First-principles data

## hop of one silicon atom along the Si³⁺–O–Si⁴⁺ bridge in SiO$_2$/Si(110) interface model C at a strain of +3.2% (crossing no. 12, Si–O–Si angle of 136°)
HSE06 (VASP, on relaxed structures, arrangements: 3) results
E$_{form}$ vs. the atom in crystalline Si: 4.64 eV
E$_{final}$ − E$_{initial}$ for the jump: -0.357 eV